Calculated properties

N on Se's site beside N on Se's site in the same plane in free-standing monolayer 2H-WSe2 was studied in dielectric-dependent range-separated hybrid r2SCAN, where its highest stable charge state equals 0.00 e and its minimum stable defect charge q<sub>min</sub> equals -2 e.
[Fe(NH<sub>2</sub>OH)(H<sub>2</sub>O)<sub>5</sub>]3+ in water (octahedral, sextet, ligand bound by 1 O on N, protonated at amine N; ligand, in any protonation state: hydroxylamine) was studied in ωB97M-V/SMD//B3LYP-D4 with no outer waters, where its E<sub>HOMO</sub> equals -11.829 eV, its LUMO level (possibly a diffuse orbital) equals -2.167 eV, its solvation free energy (continuum model) equals -1862.5 kJ/mol and its dipole moment μ about the centre of mass equals 2.73 D.
Within r2SCAN+rVV10, an inhibitor layer of benzoic acid (bound by PhCOOH → C7H5O2* + ½ H2) on clean copper (111) surface (1.48 nm² supercell, coverage of 0.7 molecules/nm²) is found to have a mean interatomic distance of the O-Cu bonds to the surface of 1.95 Å, a mean charge of a molecule's largest adsorbed fragment from Bader analysis of -0.66 e and a change in surface dipole moment per simulation cell from the uninhibited surface (positive when its positive end faces outward) of 0.37 e Å.
Within HSE06 on r2SCAN geometries, an O atom (bonded to 4 In at 2.15 to 2.21 Å) in a-InGaZnO (In:Ga:Zn = 10:1:1) (melt-quench model no. 4, without defects) (remark: such values missed their lab check; a learned potential made the glass; the sign means little, as η is near 1) is found to have a C_Q(¹⁷O) of -1.16 MHz.
Within ωB97M(2)//PBE0-D3(BJ), the gas-phase reaction Rh(hfac)(cod) + H2 → RhH(cod) + Hhfac (cod: 1,5-cyclooctadiene, hfac: hexafluoroacetylacetonato) (remark: not checked against measurements; the saddle lies below the separated products; oxidative addition wasn't searched) is found to have a H<sub>TS</sub> − ΣH(separated reactants) at 298 K, one step of 116.1 kJ/mol.
polar orthorhombic (Pca21) ZrO2 with La on 6.25% of the cation sites and compensating vacancies on 1.56% of the O sites ((111) film at -3% biaxial strain, one quasi-random Zr30La2O63 cell) was studied in r2SCAN+rVV10 (remark: not checked against measurements), where its a-axis length equals 5.233 Å, its b-axis lattice constant equals 5.051 Å and its c-axis length equals 5.109 Å.
Within harmonic transition-state theory on r2SCAN+rVV10//rev-vdW-DF2, the reaction Mo(N(CH3)2)2(NH)* → Mo(HN(CH3)2)(N(CH3)2)N* on Mo/N-terminated β-Mo2N(001) (remark: the same calculation in rev-vdW-DF2 missed its lab check on barriers) is found to have a log10(k<sub>f</sub>/s⁻¹) at 200 °C of -2.3, a log10(k<sub>f</sub>/s⁻¹) at 300 °C of 0.7, a log10(k<sub>f</sub>/s⁻¹) at 400 °C of 2.8 and a log10 k<sub>r</sub> (s⁻¹) for the reverse reaction at 300 °C of 4.5.
Within LAK on r2SCAN geometries, Si-substituted InP (F-43m, 1.56% Si occupancy on the In site, 3.1×10²⁰ cm⁻³) (periodic dopant array, charge state q = 0, cell fixed to the undoped r2SCAN+rVV10 lattice, no SOC) (remark: not checked against measurements) is found to have a height of the Fermi level above the conduction band bottom for rigid-band doping of the pure crystal to the same free-electron density of 0.729 eV and a N(E<sub>F</sub>) of the undoped host with rigid bands filled to the same electron concentration of 2.4e+21 per eV per cm³.
Within DD-PBE0, oxygen interstitial in a-Ga<sub>2</sub>O<sub>3</sub> (site optimized at q = 0 to a peroxide unit, with Ga neighbors 1.88 and 2.08 Å from one O and 1.88 and 2.01 Å from the other) (remark: a learned potential made the glass; not checked against measurements, and a related check on crystals missed; one site in one model) is found to have a (0/2−) CTL below the CBM of 2.46 eV and a (0/2−) CTL above the VBM of 2.51 eV.
Within r2SCAN, an O atom (bonded to 1 In and 2 Zn at 1.88 to 2.09 Å) in amorphous InZnO_x (In/Zn = 1/5) (melt-quench model no. 1, without defects) (remark: such values missed their lab check; a learned potential made the glass) is found to have a C_Q(¹⁷O) of 3.78 MHz and an EFG asymmetry parameter η of 0.45.
An O atom (bonded to 2 Ga and 2 Zn; to 2 Ga and 1 Zn without the defect; 2.68 Å from the defect) at interstitial H (charge -1; as a hydroxyl; nearest metals Ga at 2.4 Å, Ga at 2.5 Å, Zn at 2.6 Å, Zn at 2.7 Å and In at 2.8 Å) in a-InGaZnO (In:Ga:Zn = 1:3:2) was studied in HSE06 on r2SCAN geometries (remark: such values missed their lab check; a learned potential made the glass; metals trap two of the electrons, and in HSE06 such forms are almost never as stable as charge +1), where its C_Q(¹⁷O) equals -3.12 MHz.
Within HSE06 ΔSCF on r2SCAN geometries, an In atom (with a share of the trapped electrons; neighbours O at 2.22, 2.31, 2.36 and 2.43 Å; nearest metal Zn at 2.96 Å; 2.47 Å from the defect) at interstitial H (charge -1; as a hydroxyl; nearest metals Zn at 2.4 Å, In at 2.5 Å, In at 2.5 Å, In at 2.6 Å and Ga at 2.9 Å) in low-density a-InGaZnO<sub>4</sub> (ρ = 5.53 g/cm³) (remark: not checked against measurements; a learned potential made the glass; it may ionize in a larger cell; metals trap two of the electrons, and in HSE06 such forms are almost never as stable as charge +1; without the cell's charged background, about 0.2 eV higher per unit of positive charge) is found to have an In 3d core-level binding energy shift relative to the In average in the defect-free film of -1.16 eV.
Within ωB97X-D3(BJ), the gas-phase ligand-exchange TS for WF₆ + AlCl₃ → WClF₅ + AlCl₂F (step 2 of the 2-step path with 2S+1 = 1) is found to have a tungsten–fluorine distance for the bond that the reaction cleaves of 2.16 Å, a W-F Mayer bond order (bond broken by the reaction) of 0.40, an aluminum–chlorine distance for the bond that the reaction cleaves of 2.53 Å, an Al-Cl Mayer bond order (bond broken by the reaction) of 0.36, a W–Cl distance (bond formed in the reaction) of 2.37 Å and a Mayer bond order of the W–Cl bond formed in the reaction of 0.91.
the reaction Co(EtCp)2* → Co(EtCp)* + (EtCp)* on Si-terminated CoSi2(111) was studied in RPBE//rev-vdW-DF2 (remark: the saddle is mainly another motion than the bond's breaking), where its E<sub>TS</sub> − E<sub>IS</sub>, with the adsorbed reactant as initial state equals 2.23 eV and its apparent activation energy relative to the gas-phase reactant equals 1.66 eV.
The etch step SF4(g) → 2 F (each on 1 Hf) + SF2 (on 1 O) (SF4 breaking its S-F bond) on amorphous HfO<sub>2</sub> at zero adsorbate coverage (1.19 nm² surface cell) was studied in r2SCAN+rVV10 (remark: one patch of a glass that a learned potential made), where its change in zero-point energy from the separated reactants to the product equals 0.00 eV.
Within CCSD(T)//ωB97X-D3(BJ), the electron-induced heterolytic cleavage RuF₂(NH₂) → RuF(NH₂)⁺ + F⁻ in the gas phase (remark: not checked against measurements; a ground state's spin is unsure) is found to have a reaction threshold energy from thermochemistry at 0 K of 9.23 eV.
An In atom (bonded to 6 O; 3.85 Å from the defect) at an O vacancy (charge +2; the missing O was bonded to 4 In and 1 Ga; nearest metals Ga at 2.2 Å, In at 2.2 Å, In at 2.4 Å, In at 2.5 Å and In at 2.6 Å) in amorphous InGaO_x (In/Ga = 3/1) was studied in HSE06 on r2SCAN geometries (remark: such values missed their lab check, which had only other elements; a learned potential made the glass; includes a lasting rearrangement of the glass), where its quadrupole coupling constant C_Q of ¹¹⁵In equals -296 MHz.
a 6-atom Al cluster on Ru(0001) (lowest form found, unreacted with the surface) was studied in PBEsol (remark: the same calculation in r2SCAN+rVV10 missed its lab check; a much lower form may have been missed; a larger cell may hold a lower, longer shape), where its cluster binding energy per atom vs. separated adatoms on the surface (positive = bound) equals 0.28 eV, its energy required to detach a single atom from the cluster onto the bare surface as an isolated adatom equals 0.61 eV, its E<sub>form</sub> per atom (vs. bulk metal) equals -0.97 eV, its average binding energy per atom of the supported cluster, free-atom reference (positive = bound) equals 4.78 eV, its energy to split into supported clusters of 4 and 2 atoms equals 1.02 eV and its energy to split into supported clusters of 3 and 3 atoms equals 0.66 eV.
The reaction H* + H* → H2(g) (recombinative desorption) at neighbouring atoms of two dimers in one row (Ge-H and Ge-H) on clean Si(001)-(2×1) apart from the reaction site (2.36 nm² surface cell) was studied in r2SCAN+rVV10, where its ΔZPE‡ equals -0.09 eV.
SiFI/MoSi<sub>2</sub>(10-11) (hexagonal phase, Si termination) was studied in rev-vdW-DF2 (remark: this method missed its lab check; the surface itself rearranges), where its formation energy ΔE<sub>f</sub> with respect to gaseous HF, SiH<sub>4</sub>, HI and H<sub>2</sub> equals -2.98 eV.
Within HSE06, an N vacancy near the interface of Al2O3 on GaN(0001) (6.2 Å into the GaN from interface 2, the N face, (000-1), of GaN against Al2O3, at a site bonded to 4 Ga) (remark: one site in one model; this method missed its lab check) is found to have an E<sub>t</sub> − E<sub>v</sub> (+1/0), a-Al<sub>2</sub>O<sub>3</sub> of 4.51 eV, a separation between the amorphous Al<sub>2</sub>O<sub>3</sub> conduction-band edge and the +1/0 trap level, E<sub>C</sub> − E<sub>t</sub> of 0.93 eV, a thermodynamic charge transition level ε(0/-1) referenced to the GaN valence band maximum of 3.11 eV, a distance below the GaN CBM of the Fermi level at which charge states 0 and -1 have equal formation energy of 0.11 eV, an E<sub>t</sub> − E<sub>v</sub> (0/-1), a-Al<sub>2</sub>O<sub>3</sub> of 4.60 eV and a separation between the amorphous Al<sub>2</sub>O<sub>3</sub> conduction-band edge and the 0/-1 trap level, E<sub>C</sub> − E<sub>t</sub> of 0.84 eV.
Within PBEsol, anti-site disordering in Al<sub>3</sub>Sc (#221) (LRO parameter 0.90, ordered = 1, random = 0) is found to have an electronic density of states at the Fermi energy, N(E<sub>F</sub>) of 0.41 states/(eV atom) and a ΔE per atom with respect to the ideal crystal of 0.061 eV per atom.
Within B2GP-PLYP-D3(BJ)//ωB97X-D3(BJ), gaseous Hf(SMe)4 (name: tetrakis(methanethiolato)hafnium) (remark: not checked against measurements) is found to have a vertical IP of 8.67 eV, an ionization energy (adiabatic) of 8.16 eV, an EA (vertical) of 0.30 eV, an adiabatic electron affinity (EA_a) of 0.91 eV and a first VDE of the corresponding monoanion of 1.26 eV.
tetragonal (P42/nmc) Hf0.5Zr0.5O2 with Sn on 6.25% of the cation sites (clamped to the polar phase's (001) plane at -2% biaxial strain, in its own lowest orientation, one quasi-random Hf15Zr15Sn2O64 cell) was studied in LDA (remark: the same calculation in r2SCAN+rVV10 missed its lab check), where its mean static dielectric constant at fixed strain equals 50.6, its out-of-plane static dielectric constant at fixed strain, with the fourfold axis along the film normal equals 22.3, its lowest principal low-frequency permittivity at constant strain, electronic plus ionic equals 22.1, its middle principal static relative permittivity at fixed strain equals 59.6 and its largest principal low-frequency dielectric constant, clamped (fixed strain) equals 70.1.
Within r2SCAN, N incorporated on the O sublattice in tetragonal perovskite PbTiO<sub>3</sub> (2c site, 2-fold coordinated by titanium, average site–Ti distance 1.97 Å) (remark: this charge state isn't settled) is found to have a Bader charge on N for defect charge state q = +3 of -0.22 e.
Si incorporated on the Ti sublattice in Ti<sub>2</sub>AlC (#194) was studied in r2SCAN (remark: not checked against measurements), where its dissolution energy of Si with elemental bulk Si and Ti as reference states equals 2.99 eV.
Within transition-state theory on r2SCAN+rVV10, atomic helium (one atom) on freestanding 1L 1H-MoS<sub>2</sub> with one vacancy in the top S sublayer (remark: not checked against measurements; rough, by a factor of ten or more; no tunnelling) is found to have a log10 of the crossing frequency in s⁻¹ through a single pore from the gas at 1 bar, 25 °C of -82.0, a log10 of the pre-exponential factor in s⁻¹ for permeation per pore from the gas at 1 bar and 25 °C of 5.5, a log10 of the crossing frequency in s⁻¹ through a single pore from the gas at 1 bar, 400 °C of -32.6 and a log10 of the pre-exponential factor in s⁻¹ for permeation per pore from the gas at 1 bar and 400 °C of 6.1.
The reaction O-H* + RuO4 → O-RuO3(OH)* on hydroxylated monoclinic ZrO<sub>2</sub>(-111) facet bearing 4.5 bridging OH groups per square nanometer (1.33 nm² supercell) was studied in HSE06-D3(BJ)//r2SCAN+rVV10 (remark: not checked against measurements; other bonds change too), where its reaction energy from the separated reactants to the adsorbed products equals -1.11 eV.
The reaction [C4H7O]* + HfCl4 → Cl* + [C4H7O]HfCl3* at a full inhibitor layer of butanal (bound by butanal → C4H7O* + ½ H2; 5.9 per nm²), less one molecule per cell, on clean molybdenum (110) surface (1.54 nm² supercell) was studied in r2SCAN+rVV10 (remark: not checked against measurements; includes a rearrangement of the surface), where its reaction energy from the separated reactants to the adsorbed products equals -0.64 eV.
The ligand transfer F* + BCl3 → Cl* + BFCl2, which hands Cl to a top Si atom (originally bonded to 3 O and 1 F) on a-SiO<sub>2</sub> with 4.1 F/nm² (1.45 nm² surface cell) was studied in transition-state theory on r2SCAN+rVV10 (remark: this method missed its lab check on barriers; one patch of a glass that a learned potential made), where its log10 of the rate in s⁻¹ at which a free site reacts over the barrier with the gas at 1 Torr, 150 °C equals -13.2, its log10 of the rate in s⁻¹ at which a free site reacts over the barrier with the gas at 1 Torr, 250 °C equals -10.5, its log10 of the rate in s⁻¹ at which a free site reacts over the barrier with the gas at 1 Torr, 350 °C equals -8.7, its base-10 logarithm of the forward rate constant in s⁻¹ at 150 °C, with the adsorbed state as the initial state equals -7.4, its base-10 logarithm of the forward rate constant in s⁻¹ at 250 °C, with the adsorbed state as the initial state equals -3.8 and its base-10 logarithm of the forward rate constant in s⁻¹ at 350 °C, with the adsorbed state as the initial state equals -1.4.
The etch step *Ti + *OH + HCl(g) + H2O(g) → *Ti-Cl + H2O(g) + H2O(g) (HCl turning OH into H2O, with H2O as the proton's relay) on hydroxylated anatase TiO<sub>2</sub> (001) surface, 4.7 terminal OH nm⁻² (1.28 nm² surface cell) was studied in HSE06-D3(BJ)//r2SCAN+rVV10 (remark: not checked against measurements), where its joint adsorption energy of both molecules prior to reaction, with negative values for bound states equals -1.16 eV, its net reaction energy including product desorption, relative to the separated reactants equals -0.15 eV, its final-state energy before desorption, relative to the separated reactants equals -1.44 eV and its E<sub>des</sub> of both gaseous products equals 1.28 eV.
A surface Ru atom (bonded to 6 Al and 4 Ru, and to Cl of the adsorbate; level with the adsorbate-free surface's top heavy atom; one of 2 alike) beside reacted NbCl5 (split into Cl3Nb (on Al and Ru) and 2 × Cl (on Al and Ru)) on clean RuAl(110) (θ = 1.00 nm⁻²) was studied in r2SCAN+rVV10 (remark: other products may be lower), where its shortest Ru–Al bond length equals 2.51 Å, its maximum Ru–Al bond length equals 2.63 Å, its smallest bonded Ru–Ru distance equals 2.92 Å, its largest bonded Ru–Ru distance equals 3.07 Å and its surface–adsorbate Ru–Cl bond length equals 2.46 Å.